DFT results

Crystal  Symmetry  Case  Functional  Remark  Heat of formation [eV atom⁻¹]  experiment
NiNbO2F2  No. 15  -  PBE+U  -  -2.45  -
Ta3Hf4TiSi8  Pmm2  -  DFT (PBEsol)  doubtful: it includes the strain energy of another functional's geometry  -0.43  -
ordered Ta0.375Nb0.625  No. 47  -  DFT (r2SCAN)  -  0.00  -
EuPrPt8C2  No. 191  -  PBE+U  -  -0.25  -
Mg2Zn2S3Se  No. 156  -  WC  doubtful: it includes the strain energy of another functional's geometry  -1.05  -
YInAlN3  Imm2  -  DFT (PBE)  doubtful: it includes the strain energy of another functional's geometry  -0.87  -
ordered Hf0.5Zr0.5O2  No. 109  -  DFT (PBE)  -  -3.41  -
ZnMgGa2Ge2  No. 156  -  PET-OMat-S (machine-learned potential)  -  0.03  -
AuPd2NiSi4  Pm  -  MACE-MPA-0 (machine-learned potential)  -  -0.35  -
Co2NiSi6  Immm  -  RPBE  doubtful: it includes the strain energy of another functional's geometry  -0.37  -
Co2Pt2PdNi  C2/m  -  SevenNet-0 (machine-learned potential)  -  -0.05  -
ScSbSTe2  -  two-dimensional crystal  DFT (PBEsol)  -  -0.77  -
Sc4In3N7  No. 160  -  DFT (PBEsol)  doubtful: it includes the strain energy of another functional's geometry  -1.11  -
TiO  No. 194  -  RPBE  doubtful: it includes the strain energy of another functional's geometry  -2.18  TiO (phase not stated): formation enthalpy -542.9 kJ/mol (298 K)
HfTi3Si3Ge  No. 6  -  optB86b-vdW  doubtful: it includes the strain energy of another functional's geometry  -0.72  -
spinel Y2ZnSe4  -  -  PET-OMAD-S (machine-learned potential)  -  -1.50  -
GeHfO4  No. 14  -  MACE-MPA-0 (machine-learned potential)  -  -2.68  -
MgZnTi2O6  No. 8  -  DFT (r2SCAN)  doubtful: it includes the strain energy of another functional's geometry  -2.88  -
In6Se5S  No. 8  -  r2SCAN+D4  doubtful: it includes the strain energy of another functional's geometry  -0.68  -
CoPtAl2  Pmc21  -  PET-OMat-S (machine-learned potential)  -  -0.61  -
Cd3H4O5  P-3m1  -  PBEsol+D3  -  -1.25  -
TaAl3  P4/mmm  -  PET-OMAD-S (machine-learned potential)  -  -0.11  TaAl3 (I4/mmm): formation enthalpy -95.3 kJ/mol (298 K, Knudsen effusion mass spectrometry)
Ca5Ge3H  No. 140  -  PBE+D3(BJ)  -  -0.69  -
WS3  No. 113  -  DFT-LDA  -  -0.13  -
TaCuAl  No. 65  -  DFT (PBEsol)  -  -0.12  -
Y3AlO6  No. 146  -  DFT (PBEsol)  -  -3.41  -
BeCdZnSe3  No. 156  -  DFT (PBEsol)  -  -0.60  -
Bi2ScLuO6  No. 156  -  DFT-LDA  doubtful: it includes the strain energy of another functional's geometry  -2.51  -
4H-ZnS  -  relaxed from P63mc polymorph 2  rev-vdW-DF2  doubtful: it includes the strain energy of another functional's geometry  -0.90  ZnS (cubic, F-43m): formation enthalpy -205.2 kJ/mol (298 K)
α-NaFeO2  -  -  DFT (PBEsol)  not the ground state  -1.41  formation enthalpy -698 kJ/mol (trigonal, 298 K)
BaAl2HfO6  No. 123  -  LAK  doubtful: it includes the strain energy of another functional's geometry  -3.13  -
SbBa3  No. 225  -  DFT (PBE)  -  -0.30  -